Calculations on dissolved Nb in PtAl2 (Fm-3m) (rich limits set by the pure elements or spontaneous vacancies, ignoring other compounds) with RPBE on r²SCAN geometries (remark: the same calculation in r2SCAN missed its lab check) yield an equilibrium E_a for Al-vacancy-assisted diffusion from the ground-state site, Pt-rich of 1.84 eV and an equilibrium activation energy for diffusion by the Al vacancy mechanism, relative to its most stable site (Al-rich limit) of 3.16 eV.
With optB86b-vdW on r²SCAN geometries, we obtain for Mo in solid solution in niobium trialuminide (I4/mmm, tetragonal) (rich limits set by the pure elements or spontaneous vacancies, ignoring other compounds) (remark: the same calculation in r2SCAN missed its lab check; this route is in doubt) an equilibrium E_a for Al-vacancy-assisted diffusion from the ground-state site, Nb-rich of 3.25 eV and an equilibrium activation energy for diffusion by the Al vacancy mechanism, relative to its most stable site (Al-rich limit) of 6.05 eV.